transition-state theory on r2SCAN+rVV10 (no better than guessing on published processes) run on bare Cu(111) versus amorphous Ta2O5 with 4.7 OH per nm², initial uptake of tetrakis(ethylmethylamido)hafnium with no inhibitor, precursor at 10 Pa (remark: this method missed its lab check on sticking probabilities; first steps on ideal surfaces, not a film's selectivity; one patch of a glass that a learned potential made; the slab has a lower form; this approach missed its lab check on selectivity; uptake on Cu(111) may be too high; uptake on Ta2O5 may be too high) finished: log10 of the uptake rate on Cu(111) over that on Ta2O5 (150 °C) = 0.0, log10 of the uptake rate on Cu(111) over that on Ta2O5 (250 °C) = 0.0, log10 of the uptake rate on Cu(111) over that on Ta2O5 (350 °C) = 0.0